First-principles data

Crystal; Case; Theory; Remark; O 1s binding energy shift in the initial-state approximation, relative to the O mean in the pristine film [eV]; O 1s BE shift (initial state only, same atom, defective minus pristine) [eV]
amorphous InGaZnO₄ quenched at 270 K/ps; "O atom (bonded to 2 In and 1 Ga; 3.80 Å from the defect) at interstitial H (charge -1; as a hydroxyl; nearest metals Ga at 2.4 Å, In at 2.6 Å, In at 2.6 Å, Zn at 3.0 Å and Ga at 3.2 Å)"; DFT-r2SCAN; "not checked against measurements; a learned potential made the glass; it may ionize in a larger cell; metals trap two of the electrons, and in HSE06 such forms are almost never as stable as charge +1; includes a lasting rearrangement of the glass; without the cell's charged background, about 0.2 eV higher per unit of positive charge; with the core hole its sign may differ"; -0.23; 0.19